First-principles data

## Ca₂Sn₃PbTe₆ [C2, No. 5]
vdW-DF3-opt1 results
remark: doubtful: it includes the strain energy of another functional's geometry
ΔH_mix relative to CaPb₂Te₃ (Immm) and CaSn₂Te₃ (Immm): 0.751 meV/atom